| compound | space group | system | functional | remark | result |
|---|---|---|---|---|---|
| TiPtSi | P-62m | - | DFT (r2SCAN) | - | lowest optical phonon at the zone centre (negative if imaginary) 69.46 cm⁻¹ |
| TiMo3 | Fm-3m | - | DFT (r2SCAN) | - | lowest optical phonon at the zone centre (negative if imaginary) 205.3 cm⁻¹ |
| FrGaO2 | I-42d | in the FrInO2 lattice | DFT (r2SCAN) | doubtful | lowest optical phonon at the zone centre (negative if imaginary) 14.81 cm⁻¹ |
| ordered HgSe0.5Te0.5 | I-42d | - | Stillinger-Weber (force field) | - | lowest optical phonon at the zone centre (negative if imaginary) 55.88 cm⁻¹ |
| MgSn5 | P-62m | +2.25% [0001] uniaxial strain, lateral dimensions fixed | PET-MAD-S 1.6 (machine-learned potential) | - | lowest optical phonon at the zone centre (negative if imaginary) -34.86 cm⁻¹ |
| Ca2MgTe3 | P-3m1 | - | DFT (r2SCAN) | - | lowest optical phonon at the zone centre (negative if imaginary) 64.83 cm⁻¹; mean electronic relative permittivity 6.352; long-wavelength refractive index (mean over directions) 2.520; birefringence (extraordinary less ordinary index) 0.006 |
| ZrCo3B | Pm-3m | - | hybrid DFT (HSE06) | - | lowest optical phonon at the zone centre (negative if imaginary) 152.5 cm⁻¹ |
| ZrAuCuSn | Pmmm | - | DFT-PBEsol | - | lowest optical phonon at the zone centre (negative if imaginary) 72.94 cm⁻¹; electron-phonon coupling constant λ 0.422; electrons' mean free path at 300 K 5.877 nm |